DFT results

With r2SCAN+rVV10, we obtain for Rb3K2AuBi2 (#166) a Rb c-axis RMS displacement at 298 K of 0.209 Å, a u_rms,⊥c(Rb, 298 K) of 0.185 Å, a K c-axis RMS displacement at 298 K of 0.198 Å, a u_rms,⊥c(K, 298 K) of 0.173 Å, an Au c-axis RMS displacement at 298 K of 0.150 Å and a u_rms,⊥c(Au, 298 K) of 0.162 Å.
With r²SCAN, we obtain for α-Ga a s11(0 K) of 14.1 1/TPa, a s22(0 K) of 7.76 1/TPa, a s33(0 K) of 11.8 1/TPa, a s12(0 K) of -2.14 1/TPa, a s13(0 K) of -5.66 1/TPa and a s23(0 K) of -0.89 1/TPa.
With r²SCAN, we obtain for SrRh2P2 (#139) a Rh–P nearest-neighbor distance of 2.35 Å and a Sr–P nearest-neighbor distance of 3.26 Å.
With r²SCAN, we obtain for PbTi2O6 (#12) (temperature: 300 K) a median phonon mean free path for heat conduction of 22 nm, a median group velocity v_g of the heat carriers of 2.9 km s⁻¹ and a median τ_ph (heat carriers) of 8.3 ps.